{"compound": "SrI2·2H2O", "space_group": "C2/c", "method": "r2SCAN+SOC", "VB spin splitting [meV]": 0.00, "valence-band spin-splitting coefficient α [eV Å]": 0.00, "spin splitting ΔCB [meV]": 0.00, "spin-splitting parameter α of the conduction band [eV Å]": 0.00}
{"compound": "CaLaAuSe3", "space_group": "P21/m", "method": "r2SCAN+SOC", "VB spin splitting [meV]": 0.00, "valence-band spin-splitting coefficient α [eV Å]": 0.00, "spin splitting ΔCB [meV]": 0.00, "spin-splitting parameter α of the conduction band [eV Å]": 0.00}
{"compound": "Ba(OH)Cl (barium hydroxychloride)", "space_group": "Pnma", "method": "r2SCAN+SOC", "VB spin splitting [meV]": 0.00, "valence-band spin-splitting coefficient α [eV Å]": 0.00, "spin splitting ΔCB [meV]": 0.00, "spin-splitting parameter α of the conduction band [eV Å]": 0.00}
{"compound": "AgCuO4Sc2", "space_group": "P-6m2", "method": "r2SCAN+SOC", "VB spin splitting [meV]": 4, "spin splitting ΔCB [meV]": 0.00}
{"compound": "C13H13FO4S", "space_group": "P-1", "method": "r2SCAN+SOC", "VB spin splitting [meV]": 0.00, "valence-band spin-splitting coefficient α [eV Å]": 0.00, "spin splitting ΔCB [meV]": 0.00, "spin-splitting parameter α of the conduction band [eV Å]": 0.00}
{"compound": "Ca2CdSb2", "space_group": "Pnma", "method": "r2SCAN+SOC", "VB spin splitting [meV]": 0.00, "valence-band spin-splitting coefficient α [eV Å]": 0.00, "spin splitting ΔCB [meV]": 0.00, "spin-splitting parameter α of the conduction band [eV Å]": 0.00}
{"compound": "C3H5N3O2", "space_group": "Pna2_1", "method": "r2SCAN+SOC", "VB spin splitting [meV]": 0.00, "spin splitting ΔCB [meV]": 0.00}
{"compound": "CsF6Tl2Y", "space_group": "R-3", "method": "r2SCAN+SOC", "VB spin splitting [meV]": 0.00, "valence-band spin-splitting coefficient α [eV Å]": 0.00, "spin splitting ΔCB [meV]": 0.00, "spin-splitting parameter α of the conduction band [eV Å]": 0.00}
{"compound": "CaCs4F12Mg3", "space_group": "R-3m", "method": "r2SCAN+SOC", "VB spin splitting [meV]": 0.00, "valence-band spin-splitting coefficient α [eV Å]": 0.00, "spin splitting ΔCB [meV]": 0.00, "spin-splitting parameter α of the conduction band [eV Å]": 0.00}
{"compound": "GaHSSi2", "space_group": "R3m", "method": "r2SCAN+SOC", "VB spin splitting [meV]": 0.00, "spin splitting ΔCB [meV]": 0.00}
{"compound": "Br5KPb2", "space_group": "I4/mcm", "method": "r2SCAN+SOC", "VB spin splitting [meV]": 0.00, "valence-band spin-splitting coefficient α [eV Å]": 0.00, "spin splitting ΔCB [meV]": 0.00, "spin-splitting parameter α of the conduction band [eV Å]": 0.00}
{"compound": "O4SeTe", "space_group": "Cc", "method": "r2SCAN+SOC", "VB spin splitting [meV]": 38, "spin splitting ΔCB [meV]": 73}
{"compound": "CdCl3H4N", "space_group": "Pnma", "method": "r2SCAN+SOC", "VB spin splitting [meV]": 0.00, "valence-band spin-splitting coefficient α [eV Å]": 0.00, "spin splitting ΔCB [meV]": 0.00, "spin-splitting parameter α of the conduction band [eV Å]": 0.00}
{"compound": "AuRh(SO4)2", "space_group": "C2/m", "method": "r2SCAN+SOC", "VB spin splitting [meV]": 0.00, "valence-band spin-splitting coefficient α [eV Å]": 0.00, "spin splitting ΔCB [meV]": 0.00, "spin-splitting parameter α of the conduction band [eV Å]": 0.00}
{"compound": "Bi2AlS4I", "space_group": "C2/m", "method": "r2SCAN+SOC", "VB spin splitting [meV]": 0.00, "valence-band spin-splitting coefficient α [eV Å]": 0.00, "spin splitting ΔCB [meV]": 0.00, "spin-splitting parameter α of the conduction band [eV Å]": 0.00}
{"compound": "Se4SnSr2", "space_group": "P2_1/c", "method": "r2SCAN+SOC", "VB spin splitting [meV]": 0.00, "valence-band spin-splitting coefficient α [eV Å]": 0.00, "spin splitting ΔCB [meV]": 0.00, "spin-splitting parameter α of the conduction band [eV Å]": 0.00}